DFT results

[rev-vdW-DF2] TaSTe (space group P-6m2) (remark: doubtful): density of states N(E) averaged over approximately EF ± 0.4 eV = 0.819 states/eV per atom
[DFT-r2SCAN] NiAsP (space group Pca21): density of states N(E) averaged over approximately EF ± 0.4 eV = 0.174 states/eV per atom
[DFT-PBE] Zr3Ti2Si3 (space group P63/mcm), hafnium-for-titanium substitution (Hf_Ti), 25% Hf: density of states N(E) averaged over approximately EF ± 0.4 eV = 0.590 states/eV per atom
[DFT-PBEsol] HfTi4VN6 (space group P3m1), oxygen-for-nitrogen substitution (O_N) (site 2 of 6), 16.7% O: density of states N(E) averaged over approximately EF ± 0.4 eV = 0.471 states/eV per atom
[DFT-PBE] Ti4CrFe2Ni (space group R3m): density of states N(E) averaged over approximately EF ± 0.4 eV = 0.869 states/eV per atom
[DFT-PBE] yttrium hexaboride (YB6) (space group Pm-3m), neutral vacant yttrium site (Vac_Y), 28-atom cell: density of states N(E) averaged over approximately EF ± 0.4 eV = 0.062 states/eV per atom
[SCAN] PbSi5 (space group P3m1): density of states N(E) averaged over approximately EF ± 0.4 eV = 0.107 states/eV per atom
[DFT-PBEsol] TbYFe4 (space group F-43m), hafnium-for-yttrium substitution (Hf_Y), 1 in 4 (remark: doubtful): density of states N(E) averaged over approximately EF ± 0.4 eV = 1.893 states/eV per atom, spin polarization near the Fermi level = -55.68 %
[DFT-PBEsol] Ag5HgSn2 (space group Pm), Pb substituting for Ag (site 5 of 5), 10% Pb: density of states N(E) averaged over approximately EF ± 0.4 eV = 0.335 states/eV per atom
[GFN1-xTB (tight binding)] WMo2ReSe8 (space group Pmm2), neutral vacant selenium site (Vac_Se) (next to 1 Mo and 2 W), 24-atom cell (remark: doubtful: it relaxed to a cell whose proportions differ from the given one's by over 8%): density of states N(E) averaged over approximately EF ± 0.4 eV = 0.419 states/eV per atom
[DFT-PBEsol] ZrN (space group P63/mmc), neutral C interstitial, 36-atom cell: density of states N(E) averaged over approximately EF ± 0.4 eV = 0.272 states/eV per atom
[DFT-PBEsol] tantalum disulfide (TaS2), niobium-for-tantalum substitution (Nb_Ta) in a sheet, 14.3% Nb: density of states N(E) averaged over approximately EF ± 0.4 eV = 0.441 states/eV per atom
[r2SCAN+D3(BJ)] WHfS4 (space group P-6m2), phosphorus-for-sulfur substitution (P_S) (next to 3 Hf), 6.25% P (remark: doubtful): density of states N(E) averaged over approximately EF ± 0.4 eV = 0.175 states/eV per atom
[DFT (LDA)] MgAuGa (space group P31m): density of states N(E) averaged over approximately EF ± 0.4 eV = 0.292 states/eV per atom
[DFT-r2SCAN] CrB-type CaSi (space group Cmcm), Ge substituting for Si, 1 in 16: density of states N(E) averaged over approximately EF ± 0.4 eV = 0.353 states/eV per atom
[DFT-PBEsol] Ti2TaNbAl12 (space group Pmmm), neutral vacant aluminum site (Vac_Al) (site 6 of 6), 32-atom cell: density of states N(E) averaged over approximately EF ± 0.4 eV = 0.461 states/eV per atom
[DFT-PBE] Pd2In2Bi (space group P3m1): density of states N(E) averaged over approximately EF ± 0.4 eV = 0.427 states/eV per atom
[rev-vdW-DF2] TaWS3Te (space group P3m1), neutral tungsten self-interstitial (W_i), 24-atom cell: density of states N(E) averaged over approximately EF ± 0.4 eV = 0.364 states/eV per atom
[DFT-r2SCAN] GaAlBi2 (space group P3m1): density of states N(E) averaged over approximately EF ± 0.4 eV = 0.044 states/eV per atom
[DFT (LDA)] TiMo3S8 (space group P-6m2), neutral vacant sulfur site (Vac_S) (site 4 of 4), 36-atom cell: density of states N(E) averaged over approximately EF ± 0.4 eV = 0.203 states/eV per atom
[PBE+rVV10L] IrCuAl2 (space group Cmme): density of states N(E) averaged over approximately EF ± 0.4 eV = 0.081 states/eV per atom
[optB88-vdW] HfZr2Ti2N5 (space group I4/mmm): density of states N(E) averaged over approximately EF ± 0.4 eV = 0.410 states/eV per atom
[DFT-PBEsol] maslovite (PtBiTe): density of states N(E) averaged over approximately EF ± 0.4 eV = 0.459 states/eV per atom
[DFT-PBEsol] TaMoCuAl5 (space group P4/mmm), tin-for-aluminum substitution (Sn_Al) (next to 6 Al, 2 Cu, 2 Mo and 2 Ta), 1 in 20: density of states N(E) averaged over approximately EF ± 0.4 eV = 0.310 states/eV per atom
[DFT-PBE] YIrAl (space group Imma), zinc-for-aluminum substitution (Zn_Al), 25% Zn: density of states N(E) averaged over approximately EF ± 0.4 eV = 0.608 states/eV per atom
[r2SCAN+rVV10] PtSeS (space group P3m1): density of states N(E) averaged over approximately EF ± 0.4 eV = 0.090 states/eV per atom
[SCAN] TiMoNi4 (space group F-43m): density of states N(E) averaged over approximately EF ± 0.4 eV = 0.996 states/eV per atom, spin polarization near the Fermi level = 4.21 %, highest spin moment of any atom = 1.082 Bohr magnetons
[DFT-r2SCAN] W2V2S7Se (space group Pm), chlorine-for-sulfur substitution (Cl_S) (site 4 of 7), 14.3% Cl (remark: doubtful): density of states N(E) averaged over approximately EF ± 0.4 eV = 0.247 states/eV per atom
[DFT-PBE] RuV2WO10 (space group Pmn21): density of states N(E) averaged over approximately EF ± 0.4 eV = 0.281 states/eV per atom
[DFT (LDA)] Si3C (space group P3m1), neutral oxygen interstitial (O_i), 36-atom cell: density of states N(E) averaged over approximately EF ± 0.4 eV = 0.206 states/eV per atom
[DFT-PBE] TiMn2B6 (space group R-3m): density of states N(E) averaged over approximately EF ± 0.4 eV = 0.436 states/eV per atom, spin polarization near the Fermi level = 2.46 %, highest spin moment of any atom = 1.925 Bohr magnetons
[DFT-PBE] BaSrPt2As2 (space group P-3m1), calcium-for-barium substitution (Ca_Ba), 1 in 4 (remark: doubtful): density of states N(E) averaged over approximately EF ± 0.4 eV = 0.473 states/eV per atom